VASP (HSE06 single points, Freysoldt) predicts that threefold-coordinated oxygen vacancy adjacent to Mg in HfO2 at Δμ(O) = −2 eV has a thermal trap depth of the first electron of 1.29 eV, an effective U of 0.719 eV and a binding energy of 1.87 eV.